Compound	Space group	Method	Result
AuCa₂Sb	Fm3̄m	r²SCAN	VRH Poisson's ratio 0.254; longitudinal sound velocity vl (polycrystalline) 3.733 km/s; shear sound speed (polycrystalline) 2.142 km/s; Debye temperature (elastic) 238.0 K
PtTiSi	F4̄3m	PBEsol	VRH Poisson's ratio 0.320; longitudinal sound velocity vl (polycrystalline) 5.557 km/s; shear sound speed (polycrystalline) 2.862 km/s; Debye temperature (elastic) 374.1 K
SrYPt2	Amm2	PBEsol	VRH Poisson's ratio 0.323; longitudinal sound velocity vl (polycrystalline) 3.351 km/s; shear sound speed (polycrystalline) 1.713 km/s; Debye temperature (elastic) 199.9 K
antiperovskite Cr3GaN	Pm-3m	PBEsol	VRH Poisson's ratio 0.296; longitudinal sound velocity vl (polycrystalline) 7.597 km/s; shear sound speed (polycrystalline) 4.087 km/s; Debye temperature (elastic) 615.0 K
CuMo₃	Pm3̄n	r²SCAN	VRH Poisson's ratio 0.318; longitudinal sound velocity vl (polycrystalline) 6.245 km/s; shear sound speed (polycrystalline) 3.226 km/s; Debye temperature (elastic) 440.1 K
Hf2ZrN	Cmmm	PBEsol	VRH Poisson's ratio 0.286; longitudinal sound velocity vl (polycrystalline) 4.651 km/s; shear sound speed (polycrystalline) 2.546 km/s; Debye temperature (elastic) 327.5 K
Si₄GeSn₃	P4̄3m	BLYP	VRH Poisson's ratio 0.177; empirically predicted hardness HV 5.601 GPa; longitudinal sound velocity vl (polycrystalline) 4.894 km/s; shear sound speed (polycrystalline) 3.065 km/s; Debye temperature (elastic) 329.2 K
V2Pd	Fd-3m	PBEsol	VRH Poisson's ratio 0.332; longitudinal sound velocity vl (polycrystalline) 5.841 km/s; shear sound speed (polycrystalline) 2.929 km/s; Debye temperature (elastic) 412.4 K
Au₃HfS₄	P4̄3m	PBEsol	VRH Poisson's ratio 0.299; longitudinal sound velocity vl (polycrystalline) 2.598 km/s; shear sound speed (polycrystalline) 1.391 km/s; Debye temperature (elastic) 157.3 K
half-Heusler PtScSb	-	PBEsol	VRH Poisson's ratio 0.297; longitudinal sound velocity vl (polycrystalline) 4.627 km/s; shear sound speed (polycrystalline) 2.487 km/s; Debye temperature (elastic) 299.9 K
RuTiK₂O₆	Fm3̄m	HSE06	VRH Poisson's ratio 0.246; longitudinal sound velocity vl (polycrystalline) 8.579 km/s; shear sound speed (polycrystalline) 4.982 km/s; Debye temperature (elastic) 729.3 K
InY₃N	Pm3̄m	AM05	VRH Poisson's ratio 0.199; longitudinal sound velocity vl (polycrystalline) 5.505 km/s; shear sound speed (polycrystalline) 3.376 km/s; Debye temperature (elastic) 397.3 K